First-principles data

r²SCAN+rVV10 predicts that an isolated slab with 6 metal-atom layers built from bulk P21/c HfO2 in the (010) orientation (2 O adsorbed as peroxide per 26 Å² cell on each surface) (remark: not checked against measurements; the k-mesh can miss a band edge) has an average ionization potential of the two surfaces of 7.76 eV, an EA (average of both surfaces) of 3.92 eV and a calculated band gap Eg (counting any surface states) of 3.83 eV.
one-shot HSE06 on r²SCAN+rVV10 orbitals and geometries gives a free-standing (111) film of 5 cation layers cut from polar orthorhombic (Pca21) ZrO2 (polar axis c, with 1 × (Cl⁻ added on the positive face and H⁺ added on the negative face) per 46 Å² cell) (remark: not checked against measurements; sensitive to the arrangement of H; the k-mesh can miss a band edge) an ionization energy at the positive polar face of 7.99 eV, an ionisation energy I of the surface with negative bound charge of 6.71 eV, a P+ surface electron affinity of 2.90 eV, an EA (negative polar face) of 1.63 eV and a calculated band gap Eg (counting any surface states) of 5.09 eV.
r²SCAN+rVV10 gives a vacuum-separated Hf0.5Zr0.5O2 (010) slab containing 6 cation planes and constructed from the non-centrosymmetric orthorhombic structure (space group Pca2_1) (polar axis along c, alternating Hf and Zr planes, 2 NH3 adsorbed per 27 Å² surface cell on each side) (remark: not checked against measurements; sensitive to the arrangement of H; the k-mesh can miss a band edge) an average ionization potential of the two surfaces of 4.57 eV.